## amorphous ternary oxide containing indium and zinc in a mole ratio of 5 to 1, O atom (bonded to 3 In and 1 Zn; 2.79 Å from the defect) at an O vacancy holding one H (charge +1; as H on metal; the missing O was bonded to 4 In; nearest metals In at 2.1 Å, In at 2.2 Å, In at 2.2 Å, In at 2.4 Å and In at 3.8 Å)
DFT-r2SCAN results
remark: such values missed their lab check; a learned potential made the glass; includes a lasting rearrangement of the glass
¹⁷O quadrupole coupling C_Q (eQV_zz/h): 2.83 MHz
EFG asymmetry parameter η: 0.32

## Ni at the coincidence interface of Rh(111) with O-terminated α-quartz SiO2(0001), one solute atom per 0.81 nm², matched at 13:4 surface cells, rotated by 13.9°, SiO2 strained by -1.5% and -1.5%
DFT-r2SCAN results
remark: not checked against measurements; an idealized interface, with no sites tried inside the SiO2
ΔE_seg for the most stable segregation site, bulk Rh substitutional reference (negative = attractive): -1.14 eV

## surface reaction CH3CH2I_ads → CH3CHI_ads + H_ads on Rh(111) with 9.9 × 10¹⁴ cm⁻² of preadsorbed F, 1.01 nm² surface supercell
harmonic transition-state theory on optB88-vdW//rev-vdW-DF2 results
remark: the same calculation in rev-vdW-DF2 missed its lab check on clean surfaces' barriers; an adsorbed state may be short-lived
log10(k_rev/s⁻¹) at 300 °C, per site at unit coverages: 8.7

## amorphous ternary oxide containing gallium and zinc in a mole ratio of 2 to 1, O atom (of a hydroxyl; neighbours Ga at 1.89 Å (which has 4 O), Zn at 2.15 Å (4 O), Zn at 2.15 Å (5 O); H at 0.977 Å; 0.98 Å from the defect) at interstitial H (charge +1; as a hydroxyl; nearest metals Ga at 2.3 Å, Zn at 2.6 Å, Zn at 2.6 Å, Ga at 3.1 Å and Zn at 3.1 Å), broadened by 1 eV, energy scale aligned to the experimental peak of ZnO
r2SCAN with half a core hole results
remark: not checked against measurements; a learned potential made the glass
O K-edge absorption cross section at the 1st of 2 peaks: 1.47 Mb
O K-edge XAS peak cross-section (peak 2 of 2): 1.33 Mb

## the aqueous cleavage of the Si-O bond of Si(OSiH3)2F-OSiH3 (a cluster model of SiO2) by acid hydrolysis with H3O⁺, 3 further explicit waters, etchant at 1 mol/L, associative path
r2SCAN-D4/SMD//B3LYP-D4 results
remark: this method missed its lab check; probably too high, as the hydronium must stay beside the bond
ΔG‡ at 25 °C (maximum rise in G from the reactants or any prior minimum): 82.5 kJ mol⁻¹
log10 of the per-bond transition state theory rate in s⁻¹ at 25 °C in 1 M etchant: -1.7

## the reaction Ir(CH2CHCH2)(CO)3* + H* → Ir(CO)3* + CH3CHCH2* on Si-terminated IrSi(011) (axes b < a < c)
harmonic transition-state theory on optB88-vdW//rev-vdW-DF2 results
remark: the same calculation in rev-vdW-DF2 missed its lab check on barriers; a lower path, on which other bonds change too, may exist; a much lower path may exist
log10 of the forward rate constant in s⁻¹ at 200 °C, per site at unit coverages: 2.8
log10 of the forward rate constant in s⁻¹ at 300 °C, per site at unit coverages: 5.0
log10 of the forward rate constant in s⁻¹ at 400 °C, per site at unit coverages: 6.5
log10(k_rev/s⁻¹) at 300 °C, per site at unit coverages: -1.8

## bare NiO(100) surface, reaction Ni* + 2 HCl(g) + pyridine(g) → Ni vacancy holding 2 H + NiCl2(py)(g) (py = pyridine) at a top Ni atom (originally bonded to 5 O), surface unit cell of 1.38 nm²
HSE06-D3(BJ)//r2SCAN+rVV10 results
remark: not checked against measurements
net reaction energy per atom removed: -0.72 eV

## amorphous In2O3, In atom (with a share of the trapped electrons; neighbours O at 2.15, 2.17 and 2.31 Å; nearest metal In at 2.99 Å; 1.66 Å from the defect) at an O vacancy with one H 2.5 Å away (charge -1; as H on metal; the missing O was bonded to 3 In; the metals nearest to the vacant site are In at 1.7 Å, In at 2.0 Å, In at 2.5 Å, In at 3.3 Å and In at 4.0 Å)
LAK on r2SCAN geometries results
remark: such values missed their lab check, which had only other elements; a learned potential made the glass; it may ionize in a larger cell; metals trap two of the electrons, and in HSE06 such forms are almost never as stable as charge +1
¹¹⁵In NMR quadrupolar coupling parameter C_Q: -306 MHz
EFG asymmetry parameter η: 0.68

## m-HfO2, Sr_{Hf}–W_{Hf} center, most stable configuration of each charge state
DFT-HSE06 results
remark: the supercell may bias an open shell's anisotropy; not checked against measurements
strain derivative of the defect formation energy, dE_f/dε, for biaxial tension in the (001) plane, q = -2, EF at the VBM: -261 meV/%
first derivative of the defect formation energy with respect to tensile strain, [100] uniaxial stress, q = -2, Fermi level pinned at the top of the valence band: -149 meV/%

## tetragonal MoB
RPBE + Boltzmann transport results
remark: the same calculation in r2SCAN missed its lab check
a-axis electron mean free path at 295 K, ρλ/ρph: 7.07 nm
phonon-limited electron mean free path at 295 K along the c axis, calculated as ρλ divided by the phonon-limited resistivity: 7.87 nm
λe along a (current-weighted, T = 295 K): 7.65 nm
current-weighted average electronic mean free path in the c direction at 295 K: 8.28 nm

## Rh2Si (#62), structure type Co2Si, b < a < c, shear plane (101), shear direction [010], all other σij = 0
DFT-r2SCAN results
min. optical phonon freq. (Γ point, 10.5% shear strain, imaginary if < 0): 2.37 THz

## extra Rh atom in borophosphosilicate glass with 3 B and 2 P per 14 Si, in charge state -1, EF = (E_VBM + E_CBM)/2, averaged over the most favourable site per cell
DD-PBE0 on r2SCAN geometries results
remark: not checked against measurements; the glass is a bond-switching model
incorporation energy relative to an isolated Rh atom: 0.94 eV

## low-density a-InGaZnO4 model with ρ = 5.24 g·cm⁻³, O atom (neighbours Ga at 1.83 Å (which has 4 O), Zn at 1.93 Å (4 O), Zn at 1.95 Å (4 O)), quenched structure 8, no defects, broadening of 1 eV, energy axis shifted so the ZnO peak matches experiment
LAK with a full core hole on r2SCAN geometries results
remark: not checked against measurements; a learned potential made the glass
O K-edge absorption cross section at the 1st of 2 peaks: 1.18 Mb
O K-edge XAS peak cross-section (peak 2 of 2): 0.47 Mb

## O_i point defect near the interface of a-ZrO2 on a-Al2O3, 4.9 Å from interface 1 in a-Al2O3, coordinated by 2 Al and 1 O in the +2 charge state and by 4 Al in the -2 charge state
DFT-HSE06 results
remark: one site in one model
total spin magnetization in charge state -1: 1 Bohr magnetons
distance from the O atom to its nearest bonded neighbor, Al, in the -1 charge state: 1.811 angstrom
intrinsic atomic orbital (IAO) partial charge of O in charge state -1: -0.66 e
Hirshfeld spin population of the most spin-polarized atom, O, charge state -1: 0.47 Bohr magnetons

## BAs (#216), under [221] uniaxial tensile stress
DFT-r2SCAN results
strain energy at 1% tensile strain: 1.4 meV atom⁻¹
strain energy at 2.5% tensile strain: 8.5 meV atom⁻¹
strain energy at 5% tensile strain: 32.1 meV atom⁻¹
strain energy at 7.5% tensile strain: 68.4 meV atom⁻¹
strain energy at 10% tensile strain: 114.8 meV atom⁻¹
strain energy at 12.5% tensile strain: 168.9 meV atom⁻¹

## Si0.5Ge0.5(100)-(2×1) slab whose dimer atoms each carry one Cl, surface Ge atom (bonded to 2 Si and Ge, and to Si of the adsorbate; 1.9 Å below the adsorbate-free surface's top heavy atom) beside reacted Si2H6 (split into ClH3Si (with Cl from the slab, with no bond to the surface) and SiH3 (on Ge)), adsorbed at a surface density of 0.82 × 10¹⁴ per cm²
r2SCAN ΔSCF on r2SCAN+rVV10 geometries results
remark: its lab check passed, but had no case like this; one random arrangement of the alloy; a 3p hole stands in for the 3d one; other products may be lower
Ge 3d5/2 core ionization energy (relative to the vacuum level of the surface with no adsorbate, calibrated using one experimental peak): 34.86 eV
XPS chemical shift of Ge 3d5/2 from the substrate component: -0.12 eV
initial-state Ge 3d5/2 chemical shift referenced to the substrate signal: -0.21 eV
final-state (screening) contribution to the Ge 3d5/2 binding energy shift from the substrate line: 0.09 eV

## bare AlN(10-10) surface, C atom (bonded to O and Co) of intact adsorbed CoCp(CO)2, adsorbed at a surface density of 1.08 × 10¹⁴ per cm²
HSE06 ΔSCF on r2SCAN+rVV10 geometries results
remark: not checked against measurements; less sure, as electrons probably drifted into a level that the hole pulls down
core-level C 1s binding-energy shift (relative to C bonded to O and Co in gaseous CoCp(CO)2): -0.89 eV

## (2×2)-O/Ru(0001) (0.25 ML, hcp hollow), Cl atom (bonded to W, and to Ru of the surface; one of 2 alike) of intact adsorbed WCl5, adsorbed at a surface density of 0.99 × 10¹⁴ per cm²
PBEsol ΔSCF on r2SCAN+rVV10 geometries results
remark: not checked against measurements
ΔBE(Cl 2p3/2) vs. Cl bonded to H in HCl(g) (adsorbate-free surface work function Φ added): -3.42 eV

## a P vacancy near the interface of pseudomorphic In0.5Ga0.5P on GaAs(001), 6.3 Å into the In0.5Ga0.5P from interface 1, at a site bonded to 2 Ga + 2 In
TASK results
remark: one site in one model; a metastable level in HSE06; the same calculation in HSE06 missed its lab check
Et − Ev (+1/0), GaAs: 0.72 eV
Et − Ev (0/-1), GaAs: 0.78 eV
Et − Ev (-1/-2), GaAs: 1.32 eV

## SiH3-GeH3 cluster (model of SiGe) at the intermediate of its aqueous Si-Ge bond cleavage by water with help from H3PO4, 3 further explicit waters, etchant at 1 mol/L, direct path with no adduct; at this point: with the bond broken and a new group on the center
B3LYP-D4/C-PCM results
r(Si–Ge_leaving): 4.266 angstrom
internuclear separation R(Si–O) of the new bond: 1.677 angstrom
angle of the new bond relative to the bond to the leaving group: 41 °

## hydroxylated wurtzite ZnO(0001), with 5.6 bridging OH per nm², recoil ejection of Zn from the surface, kick along the outward normal to the Zn atom, which has 4 Zn-O bonds to the surface and lies 2.37 Å below the highest atom, 1.08 nm² cell at 0 K, one trajectory after a recoil of 12.24 eV, the departing fragment being the kicked atoms with any ligands that hung on them, less any that have broken away
r2SCAN molecular dynamics results
backward pull on the departing fragment at 91.23 fs: -1.20 eV/Å
backward pull on the departing fragment at 109.23 fs: 1.11 eV/Å
backward pull on the departing fragment at 127.23 fs: 1.38 eV/Å

## Al2O3 (amorphous, 7.2 surface F per nm²), C atom (bonded to 3 H and C; one of 2 alike) of intact adsorbed AlMe2(OiPr), adsorbed at a surface density of 0.90 × 10¹⁴ per cm²
PBEsol ΔSCF on r2SCAN+rVV10 geometries results
remark: not checked against measurements; one small patch, and a learned potential made the glass; the surface is metastable, as it has a lower form; a bond of the surface opens
C 1s XPS chemical shift vs. C bonded to 3 H and one C in gaseous Me2Al(OiPr): 0.28 eV

## hexagonal La2O3, v_{La}–H_{i} center, charge -2, C1 but nearly Cs symmetry, local vibrational mode: the 2nd highest of 3, a bend or wag of H across its bond to O
RPBE at r2SCAN's lattice results
harmonic vibrational frequency: 626 cm-1

## isolated Au adatom on the bare InP(110) surface
HSE06//r2SCAN+rVV10 results
remark: the same calculation in r2SCAN+rVV10 missed its lab check on barriers
hopping barrier along the easiest diffusion direction: 0.210 eV
hopping diffusion barrier E_hop along the next-easiest direction after the easiest: 0.792 eV

## elementary step *CH3CH(CH2)NCHCH → *CH3C(CH2)NCHCH + *H on the Ni/Si-terminated (010) facet of NiSi in the cell setting with b < a < c
r2SCAN+rVV10//rev-vdW-DF2 results
remark: not checked against measurements
surface reaction energy ΔE, each adsorbate in its own cell: 0.21 eV

## reaction Nb(CH3)3Cl2* → Nb(CH2)(CH3)2Cl2* + H* on Si-terminated NbSi2(10-12) precovered with 6.5 CH3 per nm², 1.53 nm² surface supercell
rev-vdW-DF2 results
remark: this method missed its lab check on clean surfaces' barriers; the surface itself rearranges; the barrier may be far too high, as the path may not begin at the reactant's lowest pose; the saddle has no imaginary mode on a rigid slab; the layer rearranges into a higher form than its reference, and a lower one may exist; may include a further rebuilding of the surface
forward activation barrier from the adsorbed reactant: 1.00 eV

## amorphous In2O3 with one added Ca atom, charge q = +2, average of all cells
DFT-r2SCAN results
remark: a learned potential made the glass
Bader charge of Ca in the initial-state minimum before the hop: 1.58 e
total magnetic moment in the initial state of migration: 0.0 Bohr magnetons
nearest-neighbour distance of Ca in the initial state of migration: 2.23 angstrom
lattice strain energy of the amorphous network before the migration jump: 2.98 eV

## amorphous phase of In-Ga-Zn-O with 3:2:1 cation stoichiometry, In atom (bonded to 6 O; 2.59 Å from the defect) at interstitial H (charge +1; as a hydroxyl; nearest metals In at 2.6 Å, In at 2.6 Å, Ga at 2.6 Å, Ga at 2.7 Å and In at 3.0 Å)
LAK on r2SCAN geometries results
remark: such values missed their lab check, which had only other elements; a learned potential made the glass; the sign means little, as η is near 1
¹¹⁵In NMR quadrupolar coupling parameter C_Q: -102 MHz

## bare Ta(110) substrate, ordered monolayer of the thiol C12H10S (R-SH → RS* + ½ H2, R = biphenyl-4-yl), molecules packed at 4.35 per nm², 2 to a cell
optB88-vdW on rev-vdW-DF2 geometries results
remark: not checked against measurements
per-molecule reaction energy ΔEr (from the uncoated surface and gaseous reactant, ΔEr < 0 favorable): -3.55 eV

## rhombohedral (R3m) InGaZnO4 in which 4% of the Zn is replaced by W ([W] = 4.9×10²⁰ cm⁻³), layered host with Ga and Zn in separate planes, neutral periodic dopants, undoped r2SCAN lattice kept, Wyckoff site symmetry 3m, no SOC
TASK on r2SCAN geometries results
remark: not checked against measurements
Fermi energy measured from the bottom of the conduction band for rigid filling of the undoped host bands with as many electrons: 1.051 eV
N(EF) of the undoped host with rigid bands filled to the same electron concentration: 1.7e+21 per eV per cm³

## gas-phase reaction Cu(nacnac)(NH3) → Cu(nacnac) + NH3, nacnac: N,N'-dimethyl-2,4-pentanediiminato
ωB97M-V//PBE0-D3(BJ) results
remark: this method missed its lab check
ΔG_rxn at 500 K and 1 bar: 5 kJ mol⁻¹
ΔG_rxn at 700 K and 1 bar: -22 kJ mol⁻¹

## amorphous ternary oxide containing gallium and zinc in a mole ratio of 1 to 1, O atom (bonded to 2 Ga and 1 Zn; 2.78 Å from the defect) at an O vacancy holding one H (charge +1; as H on metal; the missing O was bonded to 2 Ga and 1 Zn; nearest metals Zn at 1.9 Å, Ga at 2.0 Å, Ga at 3.1 Å, Zn at 3.3 Å and Zn at 3.5 Å)
DFT-r2SCAN results
remark: not checked against measurements; a learned potential made the glass; without the cell's charged background, about 0.2 eV higher per unit of positive charge; with the core hole its sign may differ
initial-state chemical shift of the O 1s binding energy from its mean in the defect-free film: 0.56 eV
O 1s binding energy shift in the initial-state approximation, relative to the same atom without the defect: 0.01 eV